DFT results

wurtzite GaN alloyed with Zn and Ti at 16.7% and 16.7% of the cation sites, respectively, (0001) epitaxial film, +2% biaxial strain, alloy modeled by one Ga$_{32}$Zn$_{8}$Ti$_{8}$N$_{48}$ SQS; DFT-r2SCAN (remark: not checked against measurements); electromechanical coupling coefficient k_t² 4.8 %
gas-phase reaction Hf(NMe2)3(OEt) → HfH(NMe2)3 + MeCHO; transition-state theory on CCSD(T)//PBE0-D3(BJ) (remark: not checked against measurements; the saddle lies below the separated products; a lower saddle may have been missed); log10 of the HPL rate constant k∞ in s⁻¹ at 200 °C -11.5; log10 of the HPL rate constant k∞ in s⁻¹ at 300 °C -7.3; log10 of the HPL rate constant k∞ in s⁻¹ at 400 °C -4.3
a-InGaZnO (In:Ga:Zn = 4:2:3), O atom (bonded to 2 In and 2 Zn; 3.59 Å from the defect) at an O vacancy holding two H (charge +2; as one H on metal and a hydroxyl; the missing O was bonded to 3 In; nearest metals In at 2.1 Å, In at 2.5 Å, Zn at 2.8 Å, In at 2.9 Å and Zn at 3.4 Å); DFT-r2SCAN (remark: not checked against measurements; a learned potential made the glass; without the cell's charged background, about 0.2 eV higher per unit of positive charge; with the core hole its sign may differ); O 1s BE shift (initial state only) vs. mean O BE of the defect-free film 0.06 eV; initial-state ΔBE(O 1s) vs. the same atom without the defect 0.12 eV
clean (0001) surface of cobalt, F atom (bonded to 3 Co of the surface; one of 3 alike) of reacted NF3 (split into N (on Co) and 3 × F (on Co)), adsorption density 1.19 nm⁻²; PBEsol ΔSCF on r2SCAN+rVV10 geometries (remark: not checked against measurements; other products may be lower); F 1s core-level shift (CLS) from F bound to N in gas-phase NF$_{3}$ after conversion to the vacuum scale by adding the adsorbate-free surface's work function -5.85 eV